Calculations on Cu on Zn's site next to interstitial H in wurtzite ZnO (P63mc) (charge +1, spin 1/2, about Cs symmetry, nucleus: Zn with 4 O at 1.96 to 2.02 Å, 3.04 Å from the atom with the most spin, mean of 2 alike) with HSE06 hybrid DFT (remark: the isotropic part lacks core polarization) yield a principal ⁶⁷Zn hyperfine value (smallest in size) of -1.94 MHz, a principal ⁶⁷Zn hyperfine value (middle in size) of -2.10 MHz and a principal ⁶⁷Zn hyperfine value (largest in size) of -2.67 MHz.